We ran LAK on r²SCAN geometries on an O atom (bonded to 2 In, 1 Ga and 1 Zn; 2.69 Å from the defect) at an O vacancy holding two H (charge +2; as one H on metal and a hydroxyl; the missing O was bonded to 2 In, 1 Ga and 1 Zn; nearest metals Ga at 1.9 Å, In at 2.2 Å, In at 2.6 Å, Zn at 2.6 Å and Zn at 3.5 Å) in low-density a-InGaZnO4 (ρ = 4.75 g/cm³) (remark: such values missed their lab check; a learned potential made the glass; the sign means little, as η is near 1) and found that its NQCC C_Q for ¹⁷O is -3.04 MHz.
We ran PBE0-D3(BJ) on gaseous NbCl and found that its central-atom-to-ligand Nb-Cl distance is 2.289 Å, its IAO charge on the central Nb is 0.40 e and its central-atom Nb charge from Bader charge analysis is 0.63 e.
When rock-salt SnP (at the r2SCAN equilibrium geometry) is calculated with r²SCAN + Boltzmann transport with a constant mean free path (remark: this method missed its lab check), the ordinary Hall coefficient for ωcτ ≪ 1 at 295 K (RH < 0 for electrons) is -2.37 ×10⁻¹⁰ m³/C.
We ran rev-vdW-DF2 on the reaction MoH2Cp2* → MoH2(cyclo[CCHCHCHCH])(Cp)* + H* on Mo(110) precovered with 1.1 (Cp) per nm² (1.75 nm² cell) (remark: this method missed its lab check on clean surfaces' barriers; the clean surface's value is doubtful) and found that its ΔETS relative to the clean surface (gas-phase reference for both) is 0.31 eV.
When substitutional Sb at a site 4.5 Å below the Ti(0001) surface is calculated with rev-vdW-DF2 (remark: magnetic, but relaxed without spin), the Sb z-coordinate relative to the top atoms of the clean slab (positive towards vacuum) is -4.46 Å, the off-centre displacement of the antimony atom is 0.07 Å, the d_min(Sb–Ti) is 2.90 Å, the Bader charge on Sb is -1.65 e and the largest atomic displacement in the host lattice is 0.11 Å.
We ran PBEsol ΔSCF on HSE06 geometries on an O atom (bonded to 3 Al at 1.75 to 1.87 Å; 1.9 Å into the amorphous Al2O3 from the interface) in a stack of Al2O3 on Ga-terminated GaAs(001) (remark: atoms' shifts narrowly missed their lab check; one small model of the interface) and found that its O 1s core-electron binding energy shift (ΔCEBE), with the a-Al2O3 interior average set to zero is 0.36 eV, its initial-state contribution to the O 1s core-level shift relative to the mean line inside the amorphous Al2O3 is 0.44 eV and its O 1s final-state shift vs. the mean BE inside the a-Al2O3 layer is -0.08 eV.
We ran B2GP-PLYP-D3(BJ)//ωB97X-D3(BJ) on the gas-phase ion-pair formation e⁻ + SiF2(NHMe) → SiF(NHMe)⁺ + F⁻ + e⁻ (remark: not checked against measurements) and found that its 0 K thermochemical threshold energy is 10.09 eV.
When a surface Al atom (bonded to 5 O; 2.4 Å below the adsorbate-free surface's top heavy atom) beside reacted AlMe3 (split into C2H6Al (on Al and O) and CH3 (on Al)) on clean amorphous Al2O3 (adsorbed at an areal density of 0.90/nm²) is calculated with r²SCAN+rVV10 (remark: one small patch, and a learned potential made the glass; other products may be lower), the length of the shortest aluminum–oxygen bond is 1.82 Å and the Al-O bond length (max) is 1.89 Å.
We ran r²SCAN+rVV10 on a surface Al atom (bonded to 6 Ni and 4 Al, and to Br of the adsorbate; level with the adsorbate-free surface's top heavy atom) beside reacted HBr (split into Br (on Al and Ni) and H (on Ni)) on bare, unpassivated (110) NiAl (adsorbed at an areal density of 1.08/nm²) (remark: other products may be lower) and found that its length of the shortest aluminum–nickel bond is 2.41 Å, its Al-Ni bond length (max) is 2.60 Å, its shortest Al–Al bond length is 2.82 Å, its longest Al–Al bond length is 2.98 Å and its bond length between surface Al and adsorbate Br is 2.53 Å.
When the polar Pca2₁ phase of Hf0.5Zr0.5O2 with 6.25 cat.% Sc and compensating vacancies on 1.56% of O sites (film orientation (001), -1% biaxial strain, single quasi-random Hf15Zr15Sc2O63 supercell, lowest unconstrained path located for switching 32 formula units) is calculated with HSE06 on r²SCAN+rVV10 geometries, the computed VBM–CBM gap (at the transition state) is 5.27 eV.
When an SnS-type monolayer of SnSe (at -2% biaxial strain, in a form with no polar shift, on the polar form's lattice) is calculated with DFT-r2SCAN (remark: not checked against measurements), the energy difference ΔE relative to the polar phase is 93.06 meV per 4-atom cell.
We ran DFT-r2SCAN on an In atom (bonded to 5 O; to 6 O without the defect; 2.10 Å from the defect) at an O vacancy (charge +2; the missing O was bonded to 2 In and 2 Zn; nearest metals In at 2.1 Å, Zn at 2.6 Å, Zn at 2.6 Å, In at 2.7 Å and Zn at 3.2 Å) in amorphous In-Zn oxide (In:Zn = 1:3) (remark: such values missed their lab check, which had only other elements; a learned potential made the glass; includes a lasting rearrangement of the glass) and found that its C_Q(¹¹⁵In) is -272 MHz and its EFG asymmetry parameter η is 0.73.
We ran harmonic transition-state theory on RPBE//rev-vdW-DF2 on the reaction Ir(acac)* + O* → Ir* + CH3C(O)2CHC(CH3)O* on Ir(211) (acac: acetylacetonate) (remark: the barrier may be too low, as DFT didn't follow the whole path; only an estimate, as no saddle converged) and found that its log10 of the forward rate coefficient in s⁻¹ per surface site at 200 °C, for unit coverages of the reactants is -3.5, its log10 of the forward rate coefficient in s⁻¹ per surface site at 300 °C, for unit coverages of the reactants is -0.5, its log10 of the forward rate coefficient in s⁻¹ per surface site at 400 °C, for unit coverages of the reactants is 1.6 and its log10 of the site-normalized backward rate constant in s⁻¹ at unit coverages, 300 °C is 11.2.
When the gas-phase dissociative electron attachment e⁻ + SnMe3(OCH2CF3) → SnMe2(OCH2CF3) + CH3⁻ is calculated with PBE0-D3(BJ)//ωB97X-D3(BJ) (remark: not checked against measurements), the 0 K thermochemical threshold energy is 2.93 eV.
When N interstitial migration in beta-Ga2O3 (path: the lowest for long-range travel along one line, charge +3) is calculated with DFT-PBEsol (remark: a rival form or path lies close; not checked against measurements), the ΔVm (> 0 if the migration barrier rises under compression) is -0.1 Å^3, the strain derivative of the migration barrier for biaxial strain in the (001) plane (tensile positive) is -45 meV/% and the dE_m/dε (uniaxial stress ∥ [100], tensile ε > 0) is 19 meV/%.
We ran r²SCAN + T-matrix and Boltzmann transport on Cl substituting for O in cubic In2O3 (net charge +1 per defect, number density 1 x 10^20/cm^3, scattering by free charge carriers excluded) (remark: this method missed its lab check on dopants that give free carriers; the defect's scattering is probably a little low) and found that its lattice thermal conductivity (LTC) at T = 200 K is 19.5 W/mK, its lattice thermal conductivity (LTC) at T = 400 K is 8.93 W/mK and its lattice thermal conductivity (LTC) at T = 600 K is 6.03 W/mK.